Computed values

RPBE//rev-vdW-DF2 predicts that H transfer from adsorbed EtCpH to the Ru(0001) surface to form adsorbed EtCp (EtCpH: 1-ethylcyclopentadiene) (remark: not checked against measurements) has a ΔE of reaction with adsorbates at infinite separation of -0.60 eV.